Simulation summary

Formula & System & Theory & Remark & Activation barrier with respect to the separately adsorbed reactants [eV] \\
\hline
reaction CHCCHCHO* + O* → CHCCHCO* + OH* on the Rh(100) surface & - & RPBE//rev-vdW-DF2 & - & 1.31 \\
reaction CCHCH$_2$O* + O* → CCHCHO* + OH* on the Pt(111) surface & - & optB88-vdW//rev-vdW-DF2 & the same calculation in rev-vdW-DF2 missed its lab check & 1.16 \\
Al(C$_2$H$_5$)* + H* → Al* + C$_2$H$_6$* on the Al-terminated Ni$_2$Al$_3$(10$\bar{1}$1) surface & - & RPBE//rev-vdW-DF2 & - & 1.73 \\
the reaction Ru(C6H6)(chd)* + O* → Ru(C6H6)* + cyclo[CH(O)CH2CH2CHCHCH]* on Ru(10-11) & chd: 1,3-cyclohexadiene & r²SCAN+rVV10//rev-vdW-DF2 & the same calculation in rev-vdW-DF2 missed its lab check; the path may rise further; only an estimate, as no saddle converged & 1.57 \\
the reaction NiCl2* + H* → NiCl* + HCl* on Al-terminated NiAl(100) & - & r²SCAN+rVV10//rev-vdW-DF2 & the same calculation in rev-vdW-DF2 missed its lab check; freeing the products takes more than this barrier; only an estimate, as no saddle converged; a reactant or product has no intact minimum & 2.35 \\
reaction H2* + Cl* → HCl* + H* on Al/Cu-terminated η2-CuAl(001) (axes b < c < a) & - & RPBE//rev-vdW-DF2 & - & 1.81 \\
MoI$_4$* + Si* → MoI$_3$* + SiI* on tetragonal MoSi$_2$(110) with mixed Mo/Si termination & - & r²SCAN+rVV10//rev-vdW-DF2 & the same calculation in rev-vdW-DF2 missed its lab check & 1.20 \\
reaction Ir(EtCp)(cod)* + O* → Ir(cod)* + cyclo[C(CH2CH3)(O)CHCHCHCH]* on Ir(100) & cod: 1,5-cyclooctadiene & optB88-vdW//rev-vdW-DF2 & the same calculation in rev-vdW-DF2 missed its lab check; the path may rise further; only an estimate, as no saddle converged & 0.46 \\
*NH$_3$ + *Cl → *NH$_2$ + *HCl on ScSi(010) (Sc/Si-terminated, cell axes c < a < b) & - & RPBE//rev-vdW-DF2 & freeing the products takes more than this barrier; the path's real top is probably higher; only an estimate, as no saddle converged; a reactant or product has no intact minimum & 1.84 \\
the reaction Ti(CH3CH(CH3)O)* + H* → Ti* + CH3CH(CH3)OH* on Si/Ti-terminated C54-TiSi2(131) (axes a < b < c) & - & optB88-vdW//rev-vdW-DF2 & the same calculation in rev-vdW-DF2 missed its lab check; the saddle is only one stage's, and another may be higher; DFT didn't follow the whole path & 2.36 \\
reaction CoCl2* + Al* → AlCl* + CoCl* on Al/Co-terminated CoAl(110) precovered with 14.3 Al per nm² & A = 0.91 nm² & rev-vdW-DF2 & this method missed its lab check on clean surfaces' barriers; an adsorbed state may be short-lived; it may split as it lands; the barrier may be too low, as DFT didn't follow the whole path; DFT didn't follow the whole path & 0.06 \\
conversion of adsorbed MoO$_2$Cl$_2$ and adsorbed SiCl$_3$ into adsorbed MoO$_2$Cl and adsorbed SiCl$_4$ on Si-terminated Mo$_5$Si$_3$(110) & - & RPBE//rev-vdW-DF2 & - & 1.34 \\
reaction NH* + O* → OH* + N* on Al/Cu-terminated θ-CuAl2(101) & - & r²SCAN+rVV10//rev-vdW-DF2 & the same calculation in rev-vdW-DF2 missed its lab check & 1.45 \\
reaction PtCl2(CO)2* + Si* → PtCl(CO)2* + SiCl* on Si-terminated PtSi(011) (axes b < a < c) precovered with 15.8 Si per nm² & A = 1.58 nm² & r²SCAN+rVV10//rev-vdW-DF2 & the same calculation in rev-vdW-DF2 missed its lab check on clean surfaces' barriers; the surface itself rearranges; an adsorbed state may be short-lived; the search may have missed a lower arrangement of the layer; a lower path, on which other bonds change too, may exist; the barrier may be too low, as DFT didn't follow the whole path; DFT didn't follow the whole path; further bonds break past the saddle & 1.18 \\
Co(tmeda)Cl$_2$* + SiCl$_3$* -> Co(tmeda)Cl* + SiCl$_4$* on the Co/Si-terminated (110) surface of CoSi$_2$ & tmeda: tetramethylethylenediamine & optB88-vdW//rev-vdW-DF2 & the same calculation in rev-vdW-DF2 missed its lab check; a lower minimum lies just before the saddle; only an estimate, as no saddle converged; further bonds break past the saddle; the top lies below the separated reactants or products & 0.19 \\
SiCH3(ads) + H(ads) → CH4(ads) + Si(ads) on Si-terminated HfSi(210) (axes b < c < a) & - & RPBE//rev-vdW-DF2 & a lower path, on which other bonds change too, may exist & 1.83 \\
MoI$_4$* + Si* → MoI$_3$* + SiI* on Mo$_3$Si(110) (Si termination, precovered with 8.9 Si per nm²) & A = 1.35 nm² & RPBE//rev-vdW-DF2 & - & 0.53 \\
step HCOOH* + Cl* → HCOO* + HCl* on Mo(321) with a preadsorbed Cl coverage of 7.2 nm⁻² & A = 1.11 nm² & r²SCAN+rVV10//rev-vdW-DF2 & the same calculation in rev-vdW-DF2 missed its lab check on clean surfaces' barriers; the layer rearranges into a higher form than its reference, and a lower one may exist; the barrier may be too high, as the path starts above the reactants' lowest state & 2.03 \\
reaction Al(N(CH3)2)3* + ZrCpCl3* → Al(N(CH3)2)3Cl* + ZrCpCl2* on Al-terminated D023-ZrAl3(110) & - & RPBE//rev-vdW-DF2 & - & 1.34 \\
surface reaction Ti(CH3)Cl3(ads) + AlCl2(ads) → Ti(CH3)Cl2(ads) + AlCl3(ads) on Al-terminated Al3Ti(110) & - & optB88-vdW//rev-vdW-DF2 & the same calculation in rev-vdW-DF2 missed its lab check & 0.35 \\
reaction HfNI* + H* → HfN* + HI* on Hf/N-terminated HfN(100) & - & r²SCAN+rVV10//rev-vdW-DF2 & the same calculation in rev-vdW-DF2 missed its lab check; freeing the products takes more than this barrier; the path's real top is probably higher; only an estimate, as no saddle converged; a reactant or product has no intact minimum & 2.92 \\
reaction Ni(CH$_2$CHCH$_2$)$_2$* + O* → Ni(CH$_2$CHCH$_2$)* + CH$_2$CHCH$_2$O* on the Ni(111) surface & - & optB88-vdW//rev-vdW-DF2 & the same calculation in rev-vdW-DF2 missed its lab check; the saddle is only one stage's, and another may be higher; DFT didn't follow the whole path & 1.17 \\
ScI$_3$* + H* → ScI$_2$* + HI* over the Al/Sc-terminated (111) face of Al$_3$Sc at an initial H coverage of 10.3 nm⁻² & A = 1.16 nm² & RPBE//rev-vdW-DF2 & the path's real top is probably higher; only an estimate, as no saddle converged & 2.12 \\
reaction step from WCl$_5$* and Si(CH$_3$)$_3$* to WCl$_4$* and SiCl(CH$_3$)$_3$* on the W(110) facet & - & rev-vdW-DF2 & this method missed its lab check; only an estimate, as no saddle converged & 2.45 \\